DFT results

Bi₃SbSeTe₅ in Imm2 was studied in r²SCAN (remark: doubtful: the cell and its end members may not have kept one structure), where its Sb₄SeTe₅–Bi₄SeTe₅ mixing energy (Imm2 endmembers as reference) equals -1.051 meV atom⁻¹.